| compound | space group | method | result | lab value |
|---|---|---|---|---|
| tetragonal Fe3ThN4 | I-42m, tetragonal | r²SCAN | mass per unit volume 8.18 g/cm³; decomposition energy (negative if stable) 93 meV atom⁻¹; cohesive energy E_c 5.44 eV atom⁻¹; electronic density of states at the Fermi level N(E_F) 0.46 per eV per atom | - |
| orthorhombic V2Pt3 | Cmmm, orthorhombic | r²SCAN+D4 | mass per unit volume 15.84 g/cm³; decomposition energy (negative if stable) 28 meV atom⁻¹; electronic density of states at the Fermi level N(E_F) 0.67 per eV per atom | - |
| rhombohedral Na2La3PS4 | R-3m, rhombohedral | r²SCAN | mass per unit volume 3.88 g/cm³; decomposition energy (negative if stable) 29 meV atom⁻¹; cohesive energy E_c 4.96 eV atom⁻¹ | - |
| MnFeO2 | R-3m | r²SCAN | mass per unit volume 5.74 g/cm³; decomposition energy (negative if stable) 159 meV atom⁻¹; cohesive energy E_c 4.93 eV atom⁻¹ | - |
| rhombohedral NaLiLu2Te4 | R-3m, rhombohedral | r²SCAN+rVV10 | mass per unit volume 6.44 g/cm³; decomposition energy (negative if stable) 4 meV atom⁻¹; cohesive energy E_c 4.21 eV atom⁻¹ | - |
| tetragonal MgFeSi2O6 | I4/m, tetragonal | r²SCAN+U | mass per unit volume 3.33 g/cm³; decomposition energy (negative if stable) 76 meV atom⁻¹ | - |
| orthorhombic Ta3O7F | Cmm2, orthorhombic | r²SCAN | mass per unit volume 8.39 g/cm³; cohesive energy E_c 7.21 eV atom⁻¹ | - |
| NaBiTi2O6 | I4mm | r²SCAN+rVV10 | mass per unit volume 5.75 g/cm³; cohesive energy E_c 5.75 eV atom⁻¹ | Na0.5Bi0.5TiO3 (alloy, rhombohedral perovskite, R3c): density = 6.01 g/cm³ (ceramic, X-ray density, powder XRD Rietveld) |
| trigonal Ge2Sb2Te5 | P3m1, trigonal | r²SCAN | mass per unit volume 6.07 g/cm³; cohesive energy E_c 2.76 eV atom⁻¹ | Ge2Sb2Te5 (trigonal, P-3m1): density = 6.441 g/cm³ (X-ray density) |
| tetragonal KNaEuTaO5 | P4/nmm, tetragonal | r²SCAN | mass per unit volume 5.95 g/cm³; decomposition energy (negative if stable) -23 meV atom⁻¹; cohesive energy E_c 5.74 eV atom⁻¹ | - |
| ScMnCo4 | F-43m | GGA-PBE | mass per unit volume 7.14 g/cm³; decomposition energy (negative if stable) 4 meV atom⁻¹; cohesive energy E_c 4.86 eV atom⁻¹; electronic density of states at the Fermi level N(E_F) 1.21 per eV per atom | - |
| Fe3SbO4(AsO4)2 | P1 | r²SCAN+U | mass per unit volume 4.81 g/cm³; decomposition energy (negative if stable) 83 meV atom⁻¹ | - |